At the r2SCAN ΔSCF level, a hydrogen–vacancy defect pair (H$_{i}$–V$_{B}$) in cubic BN (charge -2, atom: B with 4 N at 1.48 to 1.61 Å, 2.5 Å from the defect) (remark: such values missed their lab check, which had only other elements) shows a B 1s core-electron binding energy shift (ΔCEBE) relative to the pristine lattice of -1.71 eV, an initial-state term of ΔE$_{B}$(B 1s) (defective minus perfect crystal) of -1.73 eV and a final-state contribution to the B 1s core-level shift relative to the perfect crystal of 0.02 eV.